DFT results

Within HSE06, P on Ga's site in zinc-blende GaP (F-43m) (charge -1, spin 1/2, about C3v symmetry, nucleus: P with 1 P at 2.29 Å and 3 Ga at 2.35 to 2.36 Å, 2.29 Å from the atom with the most spin, mean of 3 alike) (remark: the isotropic part lacks core polarization) is found to have an isotropic ³¹P hyperfine coupling a of 211 MHz and an axial ³¹P hyperfine coupling b (A∥ = a + 2b) of 39.5 MHz. The Si_In-P_In associate in InP (indium phosphide) (charge +2, spin 1/2, about Cs symmetry, nucleus: P with 1 P at 2.25 Å and 3 In at 2.63 to 2.66 Å, 4.29 Å from the atom with the most spin) was studied in DD-PBE0 on HSE06 geometries (remark: the isotropic part lacks core polarization), where its isotropic ³¹P hyperfine coupling a equals 74.7 MHz and its axial ³¹P hyperfine coupling b (A∥ = a + 2b) equals 23.6 MHz.